Calculated properties

## GeTiO<sub>4</sub> (P2/c)
HSE06 results
computed energy gap: 3.92 eV

## BaMnWO<sub>6</sub> (P312), [11-20] axis strained by +2%, remaining dimensions unchanged
GW (G0W0 from r2SCAN) results
computed energy gap: 3.57 eV

## SO2 (Ama2)
TASK results
computed energy gap: 5.35 eV

## In<sub>2</sub>PdClBr<sub>3</sub> (Amm2)
HSE06 results
computed energy gap: 0.88 eV

## HgZn3SeTeS2 (Pmm2)
LAK results
computed energy gap: 0.69 eV

## MgCu<sub>2</sub>Sn (P4/mmm)
PBEsol results
computed energy gap: 0.00 eV

## K<sub>3</sub>InBr<sub>4</sub> (I4/mmm)
HSE06 results
computed energy gap: 3.09 eV

## Au<sub>5</sub>Cd (P-62m)
r2SCAN results
computed energy gap: 0.00 eV

## Ir2Rh2Cu (Cm), at 10 GPa
HISS results
computed energy gap: 0.00 eV

## Y4C2SbP (P-6m2), on the lattice of Sc4C2SbP
HISS results
computed energy gap: 0.00 eV

## Li<sub>4</sub>AuI<sub>2</sub>Cl (P2/m)
HSE06 results
computed energy gap: 2.24 eV

## LaNiON (Pmmm)
optB88-vdW results
computed energy gap: 0.00 eV

## CsBeBrCl<sub>2</sub> (Cc)
EV93 results
computed energy gap: 5.88 eV

## ordered KSe<sub>0.75</sub>S<sub>0.25</sub> (P3m1)
PBE0 results
computed energy gap: 2.78 eV

## SrW<sub>2</sub>O<sub>6</sub> (C2/m), ε<sub>biax</sub> = -1.5% in the (001) plane
BLYP results
computed energy gap: 1.35 eV

## Sr<sub>2</sub>MnO<sub>3</sub> (Immm), -1% strain applied along the [010] axis
HSE06 results
computed energy gap: 0.00 eV

## Pd5GeP (P4/mmm)
r2SCAN results
computed energy gap: 0.00 eV

## Cu<sub>5</sub>SbTe<sub>2</sub> (I4/mmm)
rVV10 results
computed energy gap: 0.00 eV

## Cd<sub>2</sub>GeSe<sub>4</sub> (I-42m), ε<sub>biax</sub> = +1.6% in the (001) plane
CAM-B3LYP+SOC results
computed energy gap: 4.59 eV

## AuGaS<sub>2</sub> (I-42d)
GW (G0W0 from HSE06) results
computed energy gap: 1.13 eV

## BaSrPtSi (R3m)
SCAN results
computed energy gap: 0.00 eV

## ordered In<sub>0.5</sub>Ga<sub>0.5</sub>As (R3m)
optB88-vdW results
computed energy gap: 0.00 eV
measured: In0.5Ga0.5As (alloy, F-43m): band gap 0.75 eV

## BaSrHf3S8 (Cm)
DD-r2SCANH results
computed energy gap: 3.07 eV

## Zr2N2Te (P63/mmc)
revTPSS results
computed energy gap: 0.00 eV

## monoclinic GeNbSi2C3Sn (#8), in the GePbSi2C3Sn lattice
PBEsol results
computed energy gap: 0.00 eV

## BeCuAgSiS<sub>4</sub> (I-4)
DD-r2SCANH results
computed energy gap: 3.08 eV

## Li2RbPS4 (I-42m)
DD-RSH-CAM results
computed energy gap: 4.65 eV

## ordered AlP<sub>0.4</sub>As<sub>0.2</sub>Sb<sub>0.4</sub> (I-4m2)
HISS results
computed energy gap: 1.68 eV

## In<sub>5</sub>N<sub>2</sub>PAs<sub>2</sub> (Cm)
HSE03 results
computed energy gap: 0.00 eV

## ordered In<sub>0.5</sub>Ga<sub>0.125</sub>Al<sub>0.375</sub>As (I-4m2)
HSE06 results
computed energy gap: 1.21 eV

## ordered InP<sub>0.25</sub>Sb<sub>0.75</sub> (R3m)
HSE06 results
computed energy gap: 0.00 eV

## NaAlSe<sub>2</sub> (C2), +2.4% strain applied along the [010] axis
LDA (VWN) results
computed energy gap: 2.46 eV